DFT results

The etch step (*Si)2Si(OH)2 + H2O(g) → (*Si)Si(OH)3 + *SiH (H2O breaking the Si-Si back bond; once the site has reacted with 1 H2O) on dimer-reconstructed Si(100)-(2×1) surface with each dimer atom capped by one H (1.18 nm^2 surface supercell) was studied in r²SCAN+rVV10, where its ΔZPE of activation from the adsorbed state equals -0.03 eV, its zero-point energy correction to the transition-state energy, relative to the separated reactants equals 0.08 eV, its zero-point energy change upon adsorption prior to reaction equals 0.11 eV and its ΔZPE of reaction (separated reactants → product) equals 0.03 eV.
The reaction O-SiH3* + N2H4 → O-SiH2(NHNH2)* + H2 (co-reactant's ligand exchange; following O-H* + SiH3(NiPr2) → O-SiH3* + HNiPr2; the grafted Si is bonded to one O of the surface) on low-cristobalite SiO2(101) with 4.9 single silanol groups per square nanometre (periodic surface cell, 1.63 nm²) was studied in r²SCAN+rVV10, where its zero-point vibrational energy (ZPVE) correction to the barrier height, measured from the adsorbed state equals -0.13 eV, its zero-point energy correction to the transition-state energy relative to the separated reactants equals -0.02 eV, its ZPE shift of the initial-state adsorption energy (before reaction) equals 0.10 eV and its ZPE contribution to the overall reaction energy, with reactants and products both at infinite separation equals -0.17 eV.